DFT results

formula & system & method & remark & result \\
\hline
F on O's site in amorphous In-Ga-Zn oxide (In:Ga:Zn = 5:1:6) & mean over sites & HISS & a learned potential made the glass; not checked against measurements; a lower hop is often missed; one hop doesn't show how mobile it is & lowest F hopping barrier, q = +1 1.78 eV \\
V_O in a-In-Sn-O (In:Sn = 1:1) & averaged over sites & DFT (r2SCAN) & a learned potential made the glass; not checked against measurements & lowest single-hop vacancy migration barrier, charge +2 0.60 eV \\
amorphous indium titanium oxide (In:Ti = 5:1 in atomic ratio) with interstitial hydrogen & averaged over sites & DFT (r2SCAN) & a learned potential made the glass; not checked against measurements; in r2SCAN it would probably ionise first at some sites & lowest saddle-point energy relative to the initial site for one H hop between metals, q = -1 0.65 eV \\
interstitial O in amorphous In-Ga-Zn oxide (In:Ga:Zn = 3:2:1) & mean over sites & HSE06 (relaxed in HSE06) & a learned potential made the glass; not checked against measurements; it may sooner change its charge at most sites; a lower hop is often missed & lowest single-hop barrier (charge 0, the O-O bond passes to another pair of O) 1.46 eV \\
O_i in a melt-quenched a-InGaZnO₄ model, dT/dt = -3 K/ps during the quench & averaged over sites & DFT (r2SCAN) & a learned potential made the glass; not checked against measurements; it may sooner change its charge at most sites; a lower hop is often missed & lowest single-hop barrier (charge 0, the O-O bond passes to another pair of O) 0.94 eV \\
amorphous gallium zinc oxide (Ga:Zn = 5:1 in atomic ratio) with interstitial oxygen & averaged over sites & HISS & a learned potential made the glass; not checked against measurements; it may sooner change its charge at most sites; a lower hop is often missed & lowest single-hop barrier (charge 0, the O-O bond passes to another pair of O) 1.74 eV \\
N₂ molecule at an interstitial site in amorphous InGaZnO with an In:Ga:Zn ratio of 10:1:1 & averaged over sites neighbouring voids & HISS & a learned potential made the glass; not checked against measurements; a lower hop is often missed; one hop doesn't show how mobile it is & lowest single-jump migration energy Em of N₂ (charge 0) 1.28 eV \\
amorphous indium zinc oxide (In:Zn = 5:1 in atomic ratio) with interstitial fluorine & averaged over sites & DFT (r2SCAN) & a learned potential made the glass; not checked against measurements; a lower hop is often missed; one hop doesn't show how mobile it is & lowest F hopping barrier, q = -1 0.98 eV \\
(N₂)_i in a-InZnO (In:Zn = 2:1) & averaged over sites neighbouring voids & HISS & a learned potential made the glass; not checked against measurements; a lower hop is often missed; one hop doesn't show how mobile it is & lowest single-jump migration energy Em of N₂ (charge 0) 1.23 eV \\
Cl_O in amorphous In-Zn oxide (In:Zn = 1:1) & averaged over sites & hybrid DFT (HSE06) & a learned potential made the glass; not checked against measurements; a lower hop is often missed; one hop doesn't show how mobile it is & lowest Cl hopping barrier, q = +1 2.09 eV \\
molecule of N₂ occupying an interstice of the amorphous Ga₂O₃ network & averaged over sites neighbouring voids & HISS & a learned potential made the glass; not checked against measurements; a lower hop is often missed; one hop doesn't show how mobile it is & lowest single-jump migration energy Em of N₂ (charge 0) 2.98 eV \\
Cl at an interstitial site in amorphous In-Ga-Zn oxide (In:Ga:Zn = 2:1:2 at. ratio) & averaged over sites & HISS & a learned potential made the glass; not checked against measurements; a lower hop is often missed; one hop doesn't show how mobile it is & lowest Cl hopping barrier, q = -1 1.42 eV \\
O at an interstitial site in amorphous In-Ga-Zn oxide (In:Ga:Zn = 1:3:2 at. ratio) & averaged over sites & HSE06 (relaxed in HSE06) & a learned potential made the glass; not checked against measurements; it may sooner change its charge at some sites; a lower hop is often missed & lowest single-hop barrier (charge -2, the spare oxide ion moves on) 0.94 eV \\
missing oxygen atom in amorphous In-Ga-Sn oxide with In, Ga and Sn in the atomic ratio 1:1:1 & averaged over sites & DD-PBE0 & a learned potential made the glass; not checked against measurements; only 6 of 12 sites gave a value; in r2SCAN it would probably ionise first at most sites; a larger cell would probably lower r2SCAN's barrier at most sites & lowest single-hop vacancy migration barrier, charge 0 1.64 eV \\
F occupying the oxygen site in amorphous 1:3:6 In-Ga-Zn oxide & averaged over sites & HSE06 (relaxed in HSE06) & a learned potential made the glass; not checked against measurements; a lower hop is often missed; one hop doesn't show how mobile it is & lowest F hopping barrier, q = +1 1.38 eV \\
interstitial O in amorphous In-Ga-Zn oxide (In:Ga:Zn = 2:1:3) & mean over sites & hybrid DFT (HSE06) & a learned potential made the glass; not checked against measurements; it may sooner change its charge at most sites; a lower hop is often missed & lowest single-hop barrier (charge 0, the O-O bond passes to another pair of O) 1.53 eV \\